{"compound": "hexagonal ZrMoV2N4", "space_group": "P-6m2", "method": "DFT-HSE06", "elastic stiffness c33 [GPa]": 649.5, "elastic stiffness c44 [GPa]": 208.3, "Poisson's ratio (Voigt–Reuss–Hill average)": 0.272, "polycrystalline longitudinal elastic wave velocity vl [km/s]": 8.709, "speed of sound (shear waves, polycrystal) [km/s]": 4.872, "Debye temperature from elastic constants [K]": 757.3}
{"compound": "Ba2HfO4", "space_group": "I4/mmm", "system": "at 15 GPa", "method": "DFT-r2SCAN", "remark": "doubtful: two programs disagree under PBEsol", "elastic stiffness c33 [GPa]": 327.1, "Poisson's ratio (Voigt–Reuss–Hill average)": 0.345, "polycrystalline longitudinal elastic wave velocity vl [km/s]": 5.845}
{"compound": "TiTa4Mn5", "space_group": "P4/mmm", "method": "DFT-r2SCAN", "elastic stiffness c33 [GPa]": 467.1, "elastic stiffness c44 [GPa]": 85.02, "Poisson's ratio (Voigt–Reuss–Hill average)": 0.293, "polycrystalline longitudinal elastic wave velocity vl [km/s]": 5.596, "speed of sound (shear waves, polycrystal) [km/s]": 3.027, "Debye temperature from elastic constants [K]": 418.3}
{"compound": "tetragonal NiFe4Ti5", "space_group": "P4/mmm", "method": "DFT-r2SCAN", "elastic stiffness c33 [GPa]": 301.3, "elastic stiffness c44 [GPa]": 82.25, "Poisson's ratio (Voigt–Reuss–Hill average)": 0.303, "polycrystalline longitudinal elastic wave velocity vl [km/s]": 6.876, "speed of sound (shear waves, polycrystal) [km/s]": 3.658, "Debye temperature from elastic constants [K]": 520.2}
{"compound": "beta-cristobalite-type GeO2", "space_group": "I-42d", "method": "DFT (LDA)", "elastic stiffness c33 [GPa]": 43.45, "elastic stiffness c44 [GPa]": 14.88, "Poisson's ratio (Voigt–Reuss–Hill average)": 0.259, "polycrystalline longitudinal elastic wave velocity vl [km/s]": 3.514, "speed of sound (shear waves, polycrystal) [km/s]": 2.005, "Debye temperature from elastic constants [K]": 266.3, "experiment": "GeO2 (amorphous): Poisson's ratio 0.214 (glass), transverse speed of sound 2.21 km/s (290 K); GeO2 (rutile, P42/mnm): longitudinal speed of sound 8.56 km/s (293 K, Hill average of single-crystal elastic constants, ultrasonic pulse), Debye temperature 773.3 K (293 K, from elastic constants, Hill average of single-crystal elastic constants, ultrasonic pulse)"}
{"compound": "tetragonal GeSi5C6", "space_group": "P-4m2", "method": "DFT-r2SCAN", "elastic stiffness c33 [GPa]": 400.2, "elastic stiffness c44 [GPa]": 250.2, "Poisson's ratio (Voigt–Reuss–Hill average)": 0.158, "Vickers hardness (empirical model) [GPa]": 29.60, "polycrystalline longitudinal elastic wave velocity vl [km/s]": 11.38, "speed of sound (shear waves, polycrystal) [km/s]": 7.251}
{"compound": "tetragonal ZnBe2Se2Te", "space_group": "I-4m2", "method": "DFT-PBEsol", "elastic stiffness c33 [GPa]": 105.6, "elastic stiffness c44 [GPa]": 50.18, "Poisson's ratio (Voigt–Reuss–Hill average)": 0.256, "polycrystalline longitudinal elastic wave velocity vl [km/s]": 4.899, "speed of sound (shear waves, polycrystal) [km/s]": 2.805, "Debye temperature from elastic constants [K]": 339.4}
{"compound": "Ba2PdS", "space_group": "R-3m", "system": "on the lattice of Ba2PdSe", "method": "DFT-r2SCAN", "elastic stiffness c33 [GPa]": 52.22, "elastic stiffness c44 [GPa]": 20.00, "Poisson's ratio (Voigt–Reuss–Hill average)": 0.243, "polycrystalline longitudinal elastic wave velocity vl [km/s]": 3.321, "speed of sound (shear waves, polycrystal) [km/s]": 1.935, "Debye temperature from elastic constants [K]": 194.2}
{"compound": "tetragonal Cu6Si", "space_group": "P4/mmm", "method": "DFT-PBEsol", "elastic stiffness c33 [GPa]": 183.8, "elastic stiffness c44 [GPa]": 61.15, "Poisson's ratio (Voigt–Reuss–Hill average)": 0.409, "polycrystalline longitudinal elastic wave velocity vl [km/s]": 4.872, "speed of sound (shear waves, polycrystal) [km/s]": 1.914, "Debye temperature from elastic constants [K]": 279.4}
{"compound": "hexagonal Mo6HfP4", "space_group": "P-6m2", "method": "DFT-PBEsol", "elastic stiffness c33 [GPa]": 341.1, "elastic stiffness c44 [GPa]": 114.8, "Poisson's ratio (Voigt–Reuss–Hill average)": 0.364, "polycrystalline longitudinal elastic wave velocity vl [km/s]": 6.162, "speed of sound (shear waves, polycrystal) [km/s]": 2.853, "Debye temperature from elastic constants [K]": 392.5}
{"compound": "WPt6Sn", "space_group": "P4/mmm", "method": "DFT-PBEsol", "elastic stiffness c33 [GPa]": 331.0, "elastic stiffness c44 [GPa]": 52.78, "Poisson's ratio (Voigt–Reuss–Hill average)": 0.370, "polycrystalline longitudinal elastic wave velocity vl [km/s]": 4.212, "speed of sound (shear waves, polycrystal) [km/s]": 1.911, "Debye temperature from elastic constants [K]": 256.4}
{"compound": "rhombohedral YAg2NaCl6", "space_group": "R3", "method": "DFT-r2SCAN", "elastic stiffness c33 [GPa]": 41.28, "elastic stiffness c44 [GPa]": 9.43, "Poisson's ratio (Voigt–Reuss–Hill average)": 0.384, "polycrystalline longitudinal elastic wave velocity vl [km/s]": 3.530, "speed of sound (shear waves, polycrystal) [km/s]": 1.531, "Debye temperature from elastic constants [K]": 175.4}
{"compound": "hexagonal ZrMgTe2", "space_group": "P6_3/mmc", "method": "SOGGA11", "elastic stiffness c33 [GPa]": 114.3, "elastic stiffness c44 [GPa]": 45.61, "Poisson's ratio (Voigt–Reuss–Hill average)": 0.289, "polycrystalline longitudinal elastic wave velocity vl [km/s]": 4.314, "speed of sound (shear waves, polycrystal) [km/s]": 2.348, "Debye temperature from elastic constants [K]": 265.7}
{"compound": "rhombohedral RbBrF6", "space_group": "R-3m", "method": "DFT (LDA)", "elastic stiffness c33 [GPa]": 52.15, "elastic stiffness c44 [GPa]": 11.29, "Poisson's ratio (Voigt–Reuss–Hill average)": 0.329, "polycrystalline longitudinal elastic wave velocity vl [km/s]": 3.657, "speed of sound (shear waves, polycrystal) [km/s]": 1.847, "Debye temperature from elastic constants [K]": 250.5}
{"compound": "BSe", "space_group": "R3m", "method": "DFT (LDA)", "elastic stiffness c33 [GPa]": 33.22, "elastic stiffness c44 [GPa]": 10.15, "Poisson's ratio (Voigt–Reuss–Hill average)": 0.200}
{"compound": "tetragonal NiMn4Ta5", "space_group": "P4/mmm", "method": "DFT-r2SCAN", "elastic stiffness c33 [GPa]": 382.0, "elastic stiffness c44 [GPa]": 89.76, "Poisson's ratio (Voigt–Reuss–Hill average)": 0.319, "polycrystalline longitudinal elastic wave velocity vl [km/s]": 5.250, "speed of sound (shear waves, polycrystal) [km/s]": 2.706, "Debye temperature from elastic constants [K]": 373.0}
{"compound": "tetragonal AlRu2Y3", "space_group": "P4/mmm", "system": "lattice parameters set to Y3Ru2In values", "method": "DFT-r2SCAN", "elastic stiffness c33 [GPa]": 100.1, "elastic stiffness c44 [GPa]": 39.10, "Poisson's ratio (Voigt–Reuss–Hill average)": 0.277, "polycrystalline longitudinal elastic wave velocity vl [km/s]": 4.587, "speed of sound (shear waves, polycrystal) [km/s]": 2.548, "Debye temperature from elastic constants [K]": 301.8}
{"compound": "tetragonal Ag3ZnCu2Y6", "space_group": "I4mm", "method": "DFT-PBEsol", "elastic stiffness c33 [GPa]": 109.4, "elastic stiffness c44 [GPa]": 39.91, "Poisson's ratio (Voigt–Reuss–Hill average)": 0.307, "polycrystalline longitudinal elastic wave velocity vl [km/s]": 4.237, "speed of sound (shear waves, polycrystal) [km/s]": 2.236, "Debye temperature from elastic constants [K]": 266.3}
{"compound": "hexagonal Pd2ZrAg", "space_group": "P6_3/mmc", "method": "DFT-r2SCAN", "elastic stiffness c33 [GPa]": 218.5, "elastic stiffness c44 [GPa]": 25.81, "Poisson's ratio (Voigt–Reuss–Hill average)": 0.391, "polycrystalline longitudinal elastic wave velocity vl [km/s]": 4.517, "speed of sound (shear waves, polycrystal) [km/s]": 1.912, "Debye temperature from elastic constants [K]": 246.0}
{"compound": "rhombohedral WTiS3Se", "space_group": "R3m", "method": "rVV10", "elastic stiffness c33 [GPa]": 52.88, "elastic stiffness c44 [GPa]": 10.45, "Poisson's ratio (Voigt–Reuss–Hill average)": 0.271}
{"compound": "tetragonal PtRh2V3", "space_group": "P4/mmm", "method": "DFT-r2SCAN", "elastic stiffness c33 [GPa]": 419.5, "elastic stiffness c44 [GPa]": 136.4, "Poisson's ratio (Voigt–Reuss–Hill average)": 0.304, "polycrystalline longitudinal elastic wave velocity vl [km/s]": 6.037, "speed of sound (shear waves, polycrystal) [km/s]": 3.204, "Debye temperature from elastic constants [K]": 446.6}
{"compound": "rhombohedral Pb3MgS3Se", "space_group": "R3m", "method": "DFT-PBEsol", "elastic stiffness c33 [GPa]": 96.05, "elastic stiffness c44 [GPa]": 45.60, "median energy of optical transitions [eV]": 3.117, "Poisson's ratio (Voigt–Reuss–Hill average)": 0.288, "polycrystalline longitudinal elastic wave velocity vl [km/s]": 3.827, "speed of sound (shear waves, polycrystal) [km/s]": 2.089}
{"compound": "tetragonal Ir3NbV2", "space_group": "P4/mmm", "method": "DFT-PBEsol", "elastic stiffness c33 [GPa]": 449.8, "elastic stiffness c44 [GPa]": 159.1, "Poisson's ratio (Voigt–Reuss–Hill average)": 0.309, "polycrystalline longitudinal elastic wave velocity vl [km/s]": 5.551, "speed of sound (shear waves, polycrystal) [km/s]": 2.917, "Debye temperature from elastic constants [K]": 401.7}
{"compound": "tetragonal InTlTe2", "space_group": "I4/mcm", "method": "DFT-PBEsol", "elastic stiffness c33 [GPa]": 62.33, "elastic stiffness c44 [GPa]": 17.01, "Poisson's ratio (Voigt–Reuss–Hill average)": 0.256, "polycrystalline longitudinal elastic wave velocity vl [km/s]": 2.513, "speed of sound (shear waves, polycrystal) [km/s]": 1.440, "Debye temperature from elastic constants [K]": 150.8, "experiment": "Debye temperature 148 K (TlSe type)"}
{"compound": "CaGa2Bi2", "space_group": "P63/mmc", "method": "DFT-r2SCAN", "elastic stiffness c33 [GPa]": 68.81, "elastic stiffness c44 [GPa]": 25.40, "Poisson's ratio (Voigt–Reuss–Hill average)": 0.243, "polycrystalline longitudinal elastic wave velocity vl [km/s]": 3.389, "speed of sound (shear waves, polycrystal) [km/s]": 1.974, "Debye temperature from elastic constants [K]": 209.8}
{"compound": "rhombohedral YIrF6", "space_group": "R-3", "method": "DFT-PBEsol", "elastic stiffness c33 [GPa]": 35.08, "elastic stiffness c44 [GPa]": 24.62, "polycrystalline longitudinal elastic wave velocity vl [km/s]": 2.266, "speed of sound (shear waves, polycrystal) [km/s]": 1.688, "Debye temperature from elastic constants [K]": 212.2}
{"compound": "tetragonal Lu2AsO2", "space_group": "I4/mmm", "method": "DFT-r2SCAN", "elastic stiffness c33 [GPa]": 157.7, "elastic stiffness c44 [GPa]": 9.45, "Poisson's ratio (Voigt–Reuss–Hill average)": 0.348}
{"compound": "MoTi4N5", "space_group": "I4/mmm", "system": "on the lattice of HfTi4N5", "method": "DFT-r2SCAN", "elastic stiffness c33 [GPa]": 521.2, "elastic stiffness c44 [GPa]": 113.2, "Poisson's ratio (Voigt–Reuss–Hill average)": 0.257, "polycrystalline longitudinal elastic wave velocity vl [km/s]": 8.772, "speed of sound (shear waves, polycrystal) [km/s]": 5.017, "Debye temperature from elastic constants [K]": 770.4}
{"compound": "2H-WSSe", "space_group": "P6_3mc", "method": "rev-vdW-DF2", "elastic stiffness c33 [GPa]": 55.43, "elastic stiffness c44 [GPa]": 18.39, "Poisson's ratio (Voigt–Reuss–Hill average)": 0.200}
{"compound": "hexagonal CuLaP", "space_group": "P6_3/mmc", "method": "DFT-PBEsol", "elastic stiffness c33 [GPa]": 159.4, "elastic stiffness c44 [GPa]": 69.64, "Poisson's ratio (Voigt–Reuss–Hill average)": 0.237, "polycrystalline longitudinal elastic wave velocity vl [km/s]": 5.442, "speed of sound (shear waves, polycrystal) [km/s]": 3.193, "Debye temperature from elastic constants [K]": 392.7}
{"compound": "tetragonal Ga5P2AsSb2", "space_group": "I-4m2", "method": "DFT-PBEsol", "elastic stiffness c33 [GPa]": 103.2, "elastic stiffness c44 [GPa]": 47.76, "Poisson's ratio (Voigt–Reuss–Hill average)": 0.251, "Vickers hardness (empirical model) [GPa]": 5.967, "polycrystalline longitudinal elastic wave velocity vl [km/s]": 4.829, "speed of sound (shear waves, polycrystal) [km/s]": 2.786}
{"compound": "LaCoAs", "space_group": "I41md", "method": "DFT-HSE06", "elastic stiffness c33 [GPa]": 194.3, "elastic stiffness c44 [GPa]": 47.56, "Poisson's ratio (Voigt–Reuss–Hill average)": 0.299, "polycrystalline longitudinal elastic wave velocity vl [km/s]": 4.766, "speed of sound (shear waves, polycrystal) [km/s]": 2.553, "Debye temperature from elastic constants [K]": 312.3}